Formula, Symmetry, Functional, Result
Ta3Pd, #223, DFT (r2SCAN), bulk elastic modulus 220 GPa
(110)-oriented SrPdGa3 surface, #63, DFT-PBEsol, work function φ 3.89 eV
hexagonal TbMnO3, -, DFT (r2SCAN), E_form -3.04 eV/atom
(111)-oriented Tl2Ir2O7 surface, #227, RPBE, RPBE ΔE_ads(*O) 1.61 eV; RPBE ΔE_ads(*Cl) -0.66 eV; ΔE_O* − ΔE_Cl* (RPBE) 2.27 eV